First-principles data

crystal	space group	system	method	remark	result
aqueous wet-etch step in which water, with help from NH3, breaks the Si-F bond of the fluorinated SiO2 model cluster Si(OSiH3)3-F	-	associative attack at 1 molar etchant, with 3 more water molecules included explicitly	ωB97M-V/SMD//B3LYP-D4	this method missed its lab check	electronic energy of the entrance-channel complex relative to the separated-reactant asymptote -38.3 kJ mol⁻¹; electronic energy of the first transition state (Si-O bond formation) relative to the separated reactants -27.7 kJ mol⁻¹; ΔE_elec of the first intermediate (adduct) vs. separated reactants -37.8 kJ mol⁻¹; ΔE_elec of the H-transfer transition state TS2 vs. separated reactants -34.4 kJ mol⁻¹; INT2 (adduct) electronic energy relative to infinitely separated reactants -77.3 kJ mol⁻¹; third-step (Si–F bond scission) transition-state electronic energy relative to the reactants at infinite separation -55.6 kJ mol⁻¹
Ag(allyl)(g) + e⁻ → Ag(g) + allyl⁻(g)	-	-	PBE0-D3(BJ)//ωB97X-D3(BJ)	not checked against measurements	thermochemical onset at 0 K 0.74 eV
non-crystalline InGaZnO4	-	Ga atom (bonded to 4 O at 1.81 to 1.92 Å), defect-free, melt-quenched sample 5	r²SCAN with semicore states	such values missed their lab check; a learned potential made the glass	⁷¹Ga C_Q 23.0 MHz
hydroxylated (001) face of anatase-phase TiO2 bearing 4.7 terminal OH groups per square nanometer	-	Ti atom (in Cl3Ti; bonded to 3 Cl, and to 2 O of the surface) of the adsorbed product of the step O-H* + TiCl4 → O-TiCl3* + HCl, areal coverage of 0.78 per square nanometer	r²SCAN on r²SCAN+rVV10 geometries	the real surface's full reconstruction is left out; the product may have lower forms	Ti Bader charge (ground state) 2.13 e
initially clean bixbyite In2O3(111) after adsorption of 6.8 HF/nm²	-	removal of one surface atom as InF3(g), surface unit cell of 1.78 nm²	rev-vdW-DF2//r²SCAN+rVV10	not checked against measurements; a rebuilt layer, which a real surface needn't reach; an upper bound	E_rem, lowest value among the sites found, any ligands sourced from the surface 4.29 eV
an extra H atom in amorphous TaN	-	mean over cells, without zero-point energy	r2SCAN meta-GGA	not checked against measurements; for H in metallic glasses such barriers are mostly above the measured ones; a learned potential made the glass	E_a for permeation from H2(g) per atom 0.92 eV; diffusivity activation energy (E_a) 1.30 eV
aqueous cleavage of the Si-O bond of Si(OH)3-OAl(OH)3⁻ (a cluster model of a silicate of Al) by HF	-	associative attack at 1 molar etchant, with 3 more water molecules included explicitly	ωB97M-V/C-PCM//B3LYP-D4	this method missed its lab check; the change with temperature is unreliable; the metal has fewer neighbors than in many solids, so may react far more easily than its film; the metal may hold too few waters; forms with a further bridge, which can be much lower, were left out	log10 of the per-bond transition state theory rate in s⁻¹ at 80 °C in 1 M etchant 2.2
YNi2	Fd-3m	r2SCAN structure	r²SCAN + Boltzmann transport with a constant relaxation time	this method missed its lab check on Hall coefficients for a constant mean free path; the mean Hall coefficient's sign depends on the scattering that is assumed	initial slope dρ_H/dB of the ordinary Hall resistivity at 295 K (negative if electron-like) 2.85 ×10⁻¹⁰ m³/C
ScNi4Sn	F-43m	crystal structure from r2SCAN	HSE06 + Boltzmann transport with a constant relaxation time	the same calculation in r2SCAN missed its lab check on Hall coefficients for a constant mean free path	initial slope dρ_H/dB of the ordinary Hall resistivity at 295 K (negative if electron-like) 1.95 ×10⁻¹⁰ m³/C
amorphous SiO2 with 4.1 OH per nm²	-	chlorotrimethylsilane adsorbed, 1.45 nm² cell	transition-state theory on optB88-vdW//r²SCAN+rVV10	not checked against measurements; one patch of a glass that a learned potential made; the slab has a lower form	Arrhenius activation energy of molecular desorption at 250 °C 0.96 eV; log10[k_des,mol (s⁻¹)] at 150 °C 4.8; log10[k_des,mol (s⁻¹)] at 250 °C 7.0; log10[k_des,mol (s⁻¹)] at 350 °C 8.5; log10[k_des,mol (s⁻¹)] at 450 °C 9.5
BaPdAs2	Cmcm	r2SCAN cell and atomic positions, with b > a > c	r²SCAN+SOC + Boltzmann transport with a constant relaxation time	the same calculation in r2SCAN missed its lab check on Hall coefficients for a constant mean free path; may not be converged; so anisotropic that a polycrystal's value can lie far from the mean	low-field Hall coefficient R_0 for H ∥ a at T = 295 K -4.89 ×10⁻¹⁰ m³/C; weak-field ordinary Hall coefficient at 295 K with the magnetic field along the b axis 1.21 ×10⁻¹⁰ m³/C; ordinary part of the weak-field Hall coefficient at 295 K for H//c (R_H < 0 if electron-like) 7.50 ×10⁻¹⁰ m³/C; directional mean of the ordinary Hall coefficient for ω_cτ ≪ 1 at 295 K (R_H < 0 for electrons) 1.27 ×10⁻¹⁰ m³/C
Fe(C2H3N3)(OH)(H2O)4²⁺ (aq)	-	octahedral, sextet, ligand bound by 1 ring N, protonated at ring N; ligand, in any protonation state: 1,2,4-triazole	B3LYP-D4/C-PCM with no outer waters	-	highest harmonic vibrational frequency 3817 1/cm
O GB diffusion in fcc Rh (along the Σ3(111)[1-10] STGB)	-	-	DFT (PBEsol)	the same calculation in r2SCAN missed its lab check	diffusion barrier of interstitial O along [1-10] 1.38 eV; diffusion barrier of interstitial O along [11-2] 1.38 eV
dissociation of adsorbed Cp into adsorbed cyclo[CCHCHCHCH] and an adsorbed H atom on Ru(0001)	-	-	rev-vdW-DF2	not checked against measurements	surface reaction energy ΔE, each adsorbate in its own cell 0.32 eV
amorphous In-Ga-Zn oxide (In:Ga:Zn = 4:2:3)	-	O atom (neighbours Zn at 2.00 Å (which has 5 O), In at 2.10 Å (5 O), In at 2.23 Å (5 O), In at 2.26 Å (6 O); 2.58 Å from the defect) at an O vacancy holding two H (charge 0; as two H on metals; the missing O was bonded to 3 In; nearest metals In at 2.0 Å, In at 2.2 Å, In at 2.3 Å, Ga at 3.0 Å and Zn at 3.1 Å)	r2SCAN meta-GGA	not checked against measurements; a learned potential made the glass; with the core hole its sign may differ	O 1s BE shift (initial state only) vs. mean O BE of the defect-free film -0.43 eV; initial-state contribution to the O 1s binding energy shift, referenced to the same atom with no defect present -0.27 eV
baddeleyite-type hafnium oxide	-	complex formed by carbon on the oxygen site and tantalum on the hafnium site (C_O–Ta_Hf), charge +3, at a 3-fold site of O, C1 symmetry, local vibrational mode: the only one, mainly a stretch of Ta-C	PBEsol at r²SCAN's lattice	its lab check passed, but had no case like this; the structure may be metastable in r2SCAN	ν_harm 904 1/cm